Calculated properties

Compound	Symmetry	Case	Theory	Remark	Result
In3BAs2Sb2	P3m1	-	MGGAC	-	mean density of states in a window of roughly ±0.2 eV centred on EF 0.082 states/eV per atom
tetragonal Ni4Rh5Zn	No. 123	-	r2SCAN	-	mean density of states in a window of roughly ±0.2 eV centred on EF 1.346 states/eV per atom
trigonal Rh2Au	No. 164	-	r2SCAN+SOC	-	mean density of states in a window of roughly ±0.2 eV centred on EF 1.272 states/eV per atom
tetragonal Cu6SnGe	No. 123	-	vdW-DF	-	mean density of states in a window of roughly ±0.2 eV centred on EF 0.315 states/eV per atom
tetragonal FeCo2Pd	No. 123	using the FeCo2Ni cell parameters	PBEsol+SOC	-	mean density of states in a window of roughly ±0.2 eV centred on EF 0.942 states/eV per atom; maximum local spin moment 2.554 μ_B; largest magnitude of the atomic orbital moment μL 0.066 μ_B
Mg2RuIn	P63/mmc	-	PBEsol	-	mean density of states in a window of roughly ±0.2 eV centred on EF 0.516 states/eV per atom
cubic In7Te	No. 225	+0.75% axial strain in the [110] direction	HSE06	doubtful: the k-mesh, or the interpolation on it, may be too coarse	mean density of states in a window of roughly ±0.2 eV centred on EF 0.393 states/eV per atom; elastic strain energy -0.083 meV per atom; uniaxial stress σ (positive in tension) -0.059 GPa
PtAgRu6	P4/mmm	on the lattice of PtAgCu6	r2SCAN+SOC	-	mean density of states in a window of roughly ±0.2 eV centred on EF 1.059 states/eV per atom
HfPdAs	P-62m	-	HSE06	-	mean density of states in a window of roughly ±0.2 eV centred on EF 0.487 states/eV per atom
cubic Pt2Si	No. 225	-	vdW-DF3-opt1	-	mean density of states in a window of roughly ±0.2 eV centred on EF 0.588 states/eV per atom; ⟨vF⟩ 5.067 10⁵ m/s
orthorhombic MgZr4N5	No. 71	biaxially strained by +3% in the (001) plane, cell otherwise fixed	r2SCAN+SOC	-	mean density of states in a window of roughly ±0.2 eV centred on EF 0.259 states/eV per atom; elastic strain energy 36.73 meV per atom; average in-plane normal stress (+ tensile, − compressive) 15.57 GPa
Nb2Cu	P63/mmc	at 20 GPa	PBEsol	-	mean density of states in a window of roughly ±0.2 eV centred on EF 0.824 states/eV per atom